Computed values

Within DFT (r2SCAN), Sr2Se3 (I41md) (at 1 GPa) is found to have a lowest Γ-point phonon frequency excluding acoustic modes (imaginary reported as negative) of 19.54 cm-1. TiGeO4 (C2/m) was studied in DFT (r2SCAN), where its lowest Γ-point phonon frequency excluding acoustic modes (imaginary reported as negative) equals 118.2 cm-1, its Tr(κL)/3 at room temperature equals 13.36 W m-1 K-1 and its mean κ_lat of the monoisotopic crystal at room temperature equals 13.49 W m-1 K-1. MgAg2SiSe4 (I-42m) (+1.5% uniaxial strain along [001]) was studied in DFT (r2SCAN), where its lowest Γ-point phonon frequency excluding acoustic modes (imaginary reported as negative) equals 39.27 cm-1. Within DFT-PBEsol, BaSr2In4O9 (R32) is found to have a lowest Γ-point phonon frequency excluding acoustic modes (imaginary reported as negative) of 34.82 cm-1, a one-third of the trace of the high-frequency dielectric tensor of 4.617 and a long-wavelength index of refraction (isotropic average) of 2.149. Within DFT-PBEsol, CsMg4PAs2 (P4/mmm) (-2% biaxial strain in the (100) plane) is found to have a lowest Γ-point phonon frequency excluding acoustic modes (imaginary reported as negative) of 49.45 cm-1. KN3 (potassium azide) (R-3m) was studied in PET-OMat-S (machine-learned potential), where its lowest Γ-point phonon frequency excluding acoustic modes (imaginary reported as negative) equals 120.5 cm-1. Within PET-OMAD-S (machine-learned potential), ordered Cs0.25K0.75Cl (Cmmm) (+3% biaxial strain in the (010) plane) is found to have a lowest Γ-point phonon frequency excluding acoustic modes (imaginary reported as negative) of 45.11 cm-1. Within DFT-PBEsol, InLaTe2 (R3m) is found to have a lowest Γ-point phonon frequency excluding acoustic modes (imaginary reported as negative) of 51.82 cm-1.